Calculated properties

## Si5Ge3Sn2 (R3m)
HSE06 results
remark: doubtful
calculated minimum direct energy gap: 0.240 eV

## GaN
revPBE0 results
calculated minimum direct energy gap: 3.938 eV
measured: band gap = 3.4 eV (hexagonal)

## Cs2La2ZnCdTe6 (Amm2)
r2SCAN+D4 results
calculated minimum direct energy gap: 2.072 eV

## B3 BeTe, +1% uniaxial strain along [001]
HSE06 results
calculated minimum direct energy gap: 4.470 eV
measured: unstrained BeTe (zinc blende, F-43m): smallest direct gap = 4.1 eV (300 K, optical reflection)

## CuAu-ordered GaAlN2 (P-4m2), at 3 GPa
DD-r2SCANH results
calculated minimum direct energy gap: 4.918 eV

## Zn6SeTe5 (Pmm2)
HSE06 results
calculated minimum direct energy gap: 1.957 eV
hole eff. mass (directional harmonic avg.): 0.272 m₀

## rhombohedral Sn3TeSe8 (No. 166), +2.25% shear strain between [11-20] and [0001]
HISS results
remark: doubtful
calculated minimum direct energy gap: 1.357 eV

## orthorhombic ordered Ga0.6Al0.4As0.2P0.8 (No. 44)
HSE06 results
calculated minimum direct energy gap: 2.220 eV
hole eff. mass (directional harmonic avg.): 0.286 m₀